Computed values

TaNb₇P₈ [Cmm2, #35], neutral Nb vacancy (site 1 of 4), 32-atom cell, from the pure elements by r²SCAN+SOC (remark: doubtful: it includes the strain energy of another functional's geometry) → defect formation energy 4.74 eV